Computed values

HSE06 hybrid DFT run on alpha-alumina, pair made of a lanthanum-for-aluminum substitution and a zinc-for-aluminum substitution, charge 0, spin 1/2, about C1 symmetry, nucleus: O with 3 Al at 1.85 to 1.97 Å, with the most spin finished: isotropic hyperfine parameter a for ¹⁷O = -64.6 MHz, ¹⁷O anisotropic HFCC A_aniso (A∥ = A_iso + 2A_aniso) = -90.9 MHz, oxygen-17 quadrupole coupling constant (QCC) = -8.46 MHz, asymmetry parameter of the electric-field-gradient (EFG) tensor = 0.29, site spin magnetisation (Voronoi-cell integration) = 0.553 electrons, Ns↑ − Ns↓ in the atom's PAW sphere = 0.012 electrons
r2SCAN on HSE06 geometries run on diamond (carbon), silver on a lattice site, q = +2, S = 1/2, approximately C_3v symmetry finished: total spin population on the Ag atoms = 0.13 electrons, total spin population on the C atoms = 0.87 electrons
transition-state theory with Eckart tunneling on PBE0-D3(BJ)//ωB97X-D3(BJ) run on gas-phase reaction MoO2(NH2)Cl + NH3 → MoO2(NH2)2 + HCl (remark: the same calculation in ωB97M-V missed its lab check on rates) finished: log10 rate constant (cm3 molecule-1 s-1, 100 °C, high-P limit) = -20.5, log10 rate constant (cm3 molecule-1 s-1, 200 °C, high-P limit) = -19.0, log10 rate constant (cm3 molecule-1 s-1, 300 °C, high-P limit) = -18.0, log10 rate constant (cm3 molecule-1 s-1, 400 °C, high-P limit) = -17.2
rev-vdW-DF2//r2SCAN+rVV10 run on ScF3(100) at its fivefold site, reaction Sc(dmae)2* + F* → Sc vacancy + ScF(dmae)2(g) (dmae = 2-dimethylaminoethoxide) at a top Sc atom (originally bonded to 5 F), 1.62 nm² cell (remark: not checked against measurements; a state may be metastable; includes a rearrangement of the surface; the vacancy's form may be peculiar to r2SCAN+rVV10) finished: energy to desorb the etch product = 5.47 eV